Calculated properties

| crystal | symmetry | case | method | remark | result |
|---|---|---|---|---|---|
| additional H atom in a-W₆₄B₂₀N₁₆ | - | in one cell, at the highest saddle of the easiest endless path, with nearby atoms W 1.86, B 1.93, W 1.94, W 2.22, W 2.35 Å away | r2SCAN meta-GGA | a learned potential made the glass | lowest of three H normal-mode frequencies (imaginary), host fixed 719 cm-1; frequency of the second-lowest of the three hydrogen vibrational modes with the host held fixed 858 cm-1; highest of the three local vibrational mode (LVM) frequencies of H in the frozen host 1328 cm-1 |
| Ti-doped Zn₂SnO₄ (P₄₁₂₂), 6.25% Ti_Zn, 1.5×10²¹ cm⁻³ | - | periodic supercell, dopant charge state q = 0, site next to 6 O, undoped r2SCAN cell parameters, site point group 2, SOC not included | TASK on r²SCAN geometries | not checked against measurements | doping-induced energy shift of the lowest VBM sublevel, majority spin -0.422 eV; spectral weight of the lowest level of the split valence band edge (majority spin) 11 %; ΔE on doping, 2nd-lowest split VBM level (majority spin) -0.085 eV; majority-spin spectral weight of the second-lowest level of the split valence band edge 43 %; doping shift of level 3 (counted upward in energy) of the split VBM, majority spin 0.005 eV; spectral weight of the third-lowest VBM-derived level (majority spin) 31 % |
| S* on W(100) | - | lowest-energy site at a coverage of 1.2 S/nm² | r²SCAN+rVV10 on rescaled rev-vdW-DF2 geometries | the same calculation in rev-vdW-DF2 missed its lab check on pure metals | sulfur chemisorption energy (gas reference: H₂S minus H₂, exothermic negative) -3.19 eV |
| a-Ga-Zn-O (cation ratio Ga:Zn = 5:1) | - | O atom (neighbours Ga at 1.87 Å (which has 4 O), Ga at 1.95 Å (5 O), Ga at 2.00 Å (4 O); 1.79 Å from the defect) at an O vacancy with one H 2.9 Å away (charge 0; as H on metal; the missing O was bonded to 3 Ga; the metals nearest to the vacant site are Ga at 1.7 Å, Ga at 1.8 Å, Ga at 2.2 Å, Ga at 3.4 Å and Ga at 3.4 Å) | r2SCAN meta-GGA | not checked against measurements; a learned potential made the glass; this form is never the stable one in HSE06 | ¹⁷O isotropic hfcc -70.0 MHz; ¹⁷O hyperfine tensor eigenvalue closest to zero -56.3 MHz; principal ¹⁷O hyperfine coupling constant of intermediate magnitude -57.1 MHz; largest-magnitude principal value of the ¹⁷O hyperfine tensor -96.6 MHz |
| Si | - | substitutional Ag impurity (Ag_Si), charge +1, spin 1, about Cs symmetry, nucleus: Si with 4 Si at 2.35 to 2.36 Å, 6.79 Å from the atom with the most spin, mean of 5 alike | r²SCAN on HSE06 geometries | the ground state is unsure; the isotropic part lacks core polarization | ²⁹Si a_iso -10.2 MHz; silicon-29 dipolar hyperfine coupling constant (A∥ − A_iso)/2 -2.24 MHz |
| polar orthorhombic ZrO₂ (space group Pca2_1) with 6.25% of the cations replaced by La and 3.12% of the anions replaced by F | - | zero stress, one Zr₃₀La₂O₆₂F₂ SQS supercell, coherent switching, oxygen moving across the cation planes, Pbcm pathway | DFT (PBEsol) | not checked against measurements | polarization reversal barrier 136.4 meV per formula unit; E_reversed − E_initial (dopants fixed in place) 4.8 meV per formula unit; c-axis spontaneous polarization, half the polarization change on switching 66.5 μC/cm2 |
| InP | - | Bi on the In site (Bi_In), M_tot = 0 μ_B at q = +2, M_tot = 1 μ_B at q = +1 | r2SCAN meta-GGA | from an extrapolated curve; such barriers missed their lab check, and real ones can be far lower | classical barrier for electron capture at charge state +2 (configuration-coordinate diagram) 0.79 eV |
| nitrided SiO₂ layer on the basal faces of 4H-SiC | - | Si atom (bonded to 3 O at 1.63 to 1.64 Å and 1 Si at 2.56 Å; 1.4 Å from the defect's centre; 4.1 Å into the amorphous SiO2 from the interface at the C face (000-1) of 4H-SiC) at an O vacancy (charge 0; 5.4 Å into the amorphous SiO2 from the interface at the C face (000-1) of 4H-SiC) in a stack | r²SCAN ΔSCF on HSE06 geometries | atoms' shifts narrowly missed their lab check; one small model of the interface; the frozen core made Si's shifts 12% too large in test molecules; includes this model's interface dipole | Si 2p binding energy shift with respect to the average in the interior of defect-free 4H-SiC 1.98 eV |
| freestanding (011)-oriented Hf₀.₅Zr₀.₅O₂ thin film 8 cation layers thick, cut from the ferroelectric orthorhombic Pca2_1 phase | - | unpassivated surfaces, -3% equibiaxial strain, polar direction c, Hf and Zr ordered in alternate layers | r²SCAN+rVV10 | not checked against measurements; it may have no barrier to the lower form; only metastable | average bond distance in metal layer 1 counting from the positively polarised surface 2.033 Å; average bond distance in metal layer 2 counting from the positively polarised surface 2.103 Å; average bond distance in metal layer 3 counting from the positively polarised surface 2.100 Å; average bond distance in metal layer 4 counting from the positively polarised surface 2.111 Å; average bond distance in metal layer 5 counting from the positively polarised surface 2.113 Å; average bond distance in metal layer 6 counting from the positively polarised surface 2.114 Å |
| solid Cu(thd)2 | - | molecular crystal, space group P21/c, 2 formula units per primitive cell | PBE0-D4//rev-vdW-DF2 | the same calculation in rev-vdW-DF2 missed its lab check on differences between like compounds; melting and decomposition are ignored; this method overstates metal-organics' vapor pressures, on average over tenfold; a very soft mode may overstate the entropy and pressure | log10(p_vap/Pa) at 25 °C -2.7; log10(p_vap/Pa) at 125 °C 2.7; log10(p_vap/Pa) at 225 °C 5.9 |
| amorphous SiO2 with 4.1 OH per nm² | - | band of the Hf-Cl stretch of Cl bonded to Hf (one mode per cell) at the reacting site before the step (O)2HfCl2* + H2O → (O)2HfCl(OH)* + HCl (earlier: HfCl4 binds at O-H and loses Cl as HCl, then the grafted group loses Cl as HCl to another O-H), 1.5 nm² cell | rev-vdW-DF2 | such values missed their lab check in r2SCAN+rVV10; one small patch, and a learned potential made the glass; less sure, as it couples to atoms that were held | harmonic frequency ω 387 cm-1 |
| F adatom on C-precovered, Al-terminated Al₃Ta(110) (9.3 C/nm²) | - | supercell area of 1.4 nm² | RPBE//rev-vdW-DF2 | the same calculation in rev-vdW-DF2 missed its lab check on clean surfaces; the surface itself rearranges; the layer rearranges into a lower form than its reference; the search may have missed a lower arrangement of the layer; may include a further rebuilding of the surface | ΔE_ads (negative for stable adsorption) -6.36 eV; change in adsorption energy relative to the clean surface (positive = weaker binding) -1.24 eV |
| AlN | - | S–Zn defect pair (S_N–Zn_Al), in the q = 0 charge state | r2SCAN meta-GGA | - | q_Bader(N) averaged over 2 atoms 2.4 Å from the defect center -2.23 e; N Bader charge (one atom, 2.5 Å from the defect center) -2.24 e; q_Bader(Al) averaged over 3 atoms 2.8 Å from the defect center 2.39 e; N Bader charge (one atom, 3.0 Å from the defect center) -2.41 e; q_Bader(Al) averaged over 2 atoms 3.2 Å from the defect center 2.42 e; q_Bader(Al) averaged over 2 atoms 3.6 Å from the defect center 2.41 e |
| SiC | P63mc | W on Si's site at the C core of the basal 30° Shockley partial, 4H polytype, Burgers vector 1/3⟨1-100⟩, line along ⟨11-20⟩, glide plane (0001), core structure: glide set, with its core atoms paired along the line, one defect per 12.3 Å of line | r2SCAN meta-GGA | - | distance between tungsten and its closest atom in the bulk, charge +1 1.98 Å; Löwdin atomic charge on W in the bulk (q = +1) 1.18 e; local magnetic moment of W in the bulk host, charge state +1 (Hirshfeld partitioning) 0.67 Bohr magnetons |
| the reaction SiCl4* → SiCl3* + Cl* on Si-terminated TaSi2(10-12) precovered with 6.5 I per nm² | - | 1.53 nm² cell | rev-vdW-DF2 | this method missed its lab check on clean surfaces' barriers; the barrier may be too high, as the path starts above the reactants' lowest state; the surface itself rearranges; the layer rearranges into a higher form than its reference, and a lower one may exist; the search may have missed a lower arrangement of the layer; DFT didn't follow the whole path | transition-state energy referenced to the vapor-phase reactant 2.54 eV; transition-state energy relative to that on the clean surface, both referenced to the gas phase 2.46 eV |
| polar Pca2₁ phase of Hf₀.₅Zr₀.₅O₂ with 12.5 cat.% Ti | - | coherent with the (001) plane of the polar phase at -2% biaxial strain, in its own most stable orientation, one SQS supercell (Hf₁₄Zr₁₄Ti₄O₆₄) | DFT (PBEsol) | not checked against measurements | energy above the polar Pca2_1 film -17.0 meV per formula unit |